Computed values

Q: What does r2SCAN+rVV10 give for Bi10MnTe7 (C2/m)?
A: The B_0 is 36 GPa.

Task: estimate the r2SCAN+rVV10 result for Re6Ta16BaAs4 (#123).
Answer: B_0 159 GPa

Task: estimate the GGA-PBEsol result for Mg4Bi2O9 (#165).
Answer: B_0 133 GPa

Q: What does r²SCAN give for Pt2SrBaO6 (#59)?
A: The B_0 is 158 GPa.

Task: estimate the r²SCAN result for Zr2O3S (#4).
Answer: B_0 127 GPa

Task: estimate the r²SCAN result for ZnPdSe2 (P42/mmc).
Answer: B_0 76 GPa

Task: estimate the r²SCAN result for double perovskite NbSmSr2O6.
Answer: B_0 143 GPa

Q: What does r²SCAN give for Zr3AsS4 (#166)?
A: The B_0 is 32 GPa.

Task: estimate the r²SCAN result for Lu2C3N6 (#12).
Answer: B_0 70 GPa

Q: What does r²SCAN give for Cd2Ca3As2Se2 (#166)?
A: The B_0 is 53 GPa.

Task: estimate the r²SCAN result for Ca6Y2O9 (P-3m1).
Answer: B_0 122 GPa

Q: What does r²SCAN give for Ta6Li5Se12 (#157)?
A: The B_0 is 65 GPa.

Q: What does r²SCAN give for SnCuSc (#216)?
A: The B_0 is 94 GPa.

Task: estimate the r²SCAN result for W4Na2O13 (#2).
Answer: B_0 64 GPa

Q: What does r2SCAN+rVV10 give for Ag2SiAs2 (I-42d)?
A: The B_0 is 82 GPa.

Q: What does r2SCAN+rVV10 give for W3NaS7 (#1)?
A: The B_0 is 30 GPa.